Calculated properties

| Formula | Symmetry | Case | Theory | Remark | ΔH$_f$ [eV atom⁻¹] | measured |
|---|---|---|---|---|---|---|
| Mn$_3$Co$_3$GaSn | P4mm | - | PBEsol | - | 0.03 | - |
| ordered SnS$_{0.6}$Se$_{1.4}$ | Cm | - | LDA | doubtful: it includes the strain energy of another functional's geometry | -0.38 | - |
| SnO | Cmce | - | r²SCAN | doubtful: it includes the strain energy of another functional's geometry | -1.20 | SnO (tetragonal, P4/nmm): formation enthalpy -1.48 eV/atom |
| ordered Ta$_{0.5}$Nb$_{0.5}$Co$_3$ | P4/mmm | - | SevenNet-l3i5 (machine-learned potential) | - | -0.22 | - |
| Y6ScGaN8 | P2/m | - | PBE | doubtful: it includes the strain energy of another functional's geometry | -1.47 | - |
| Ge4C | Imma | - | PW91 | doubtful: it includes the strain energy of another functional's geometry | 0.64 | - |
| ordered Hf$_{0.25}$Ti$_{0.75}$ | Pmmm | - | PET-OMat-S (machine-learned potential) | - | 0.07 | - |
| EuCu$_2$Zn$_3$ | Pnma | - | PBE+U | - | -0.20 | - |
| NaY$_2$Zn$_8$In | Pmm2 | - | PBE | - | -0.22 | - |
| Pt$_7$PdGeSi$_7$ | Pm | - | r²SCAN | - | -0.65 | - |
| PtCo3SnS2 | R-3m | - | PET-OMat-S (machine-learned potential) | - | -0.10 | - |
| Pb2HfRuO6 | No. 123 | - | r²SCAN | - | -1.90 | - |
| tetragonal HfH$_2$ | - | - | r²SCAN | - | -0.53 | formation enthalpy -132.7 kJ/mol, or -0.4583 eV/atom |
| ordered NbSe$_{1.5}$Te$_{0.5}$ | P$\bar{6}$m2 | P3m1 ordering, 15% unlike pairs | SevenNet-0 (machine-learned potential) | doubtful: it includes the strain energy of another functional's geometry | -0.74 | - |
| ScTaO$_4$ | P$\bar{4}$m2 | - | PBE | - | -3.05 | - |
| Nb3W3Co6Pt | Cm | - | PET-OMat-S (machine-learned potential) | - | -0.14 | - |
| NaLiGa2Te4 | P-42c | - | MS2 | doubtful: it includes the strain energy of another functional's geometry | -0.60 | - |
| ordered In$_{0.5}$Ga$_{0.5}$S | P6$_3$mc | - | r²SCAN+rVV10 | doubtful: it includes the strain energy of another functional's geometry | -0.74 | - |
| BaPbHf2O6 | Pmm2 | - | PBE | doubtful: it includes the strain energy of another functional's geometry | -2.88 | - |
| NbTiSi$_2$ | Cmmm | - | PBE | - | -0.43 | - |
| ordered CsHf$_{0.5}$Ti$_{0.5}$Br$_3$ | P$\bar{3}$m1 | - | r²SCAN | doubtful: it includes the strain energy of another functional's geometry | -1.71 | - |
| ordered Sn$_{0.125}$Si$_{0.875}$C | Pm | - | LDA | - | -0.06 | - |
| TaMoS$_2$Se$_2$ | P$\bar{6}$m2 | - | PBE+D3(BJ) | - | -0.86 | - |
| ordered Hf$_{0.5}$Zr$_{0.5}$C | Cm | - | r²SCAN+rVV10 | doubtful: it includes the strain energy of another functional's geometry | -1.13 | - |
| In$_3$B$_3$Sb$_5$As | P3m1 | - | PBE | - | 0.29 | - |
| NiAl$_3$ | I4/mmm | - | MACE-MPA-0 (machine-learned potential) | - | -0.22 | NiAl3 (orthorhombic, Pnma): formation enthalpy -36 kcal/mol, or -0.39 eV/atom (298 K) |
| TaRuCoTi | P4mm | - | PET-OMat-S (machine-learned potential) | - | -0.40 | - |
| InGaAlSb$_3$ | P3m1 | - | LAK | - | -0.27 | - |
| Na4V7NiO16 | Pm | - | PBE+U | - | -2.34 | - |
| MnCo4Ni3 | P-4m2 | - | SCAN | doubtful: it includes the strain energy of another functional's geometry | -0.05 | - |
| Ag$_4$Sn | Ccce | - | TPSS | doubtful: it includes the strain energy of another functional's geometry | 0.13 | - |
| HfSe2 | Pa-3 | - | r²SCAN | doubtful: it includes the strain energy of another functional's geometry | -1.24 | - |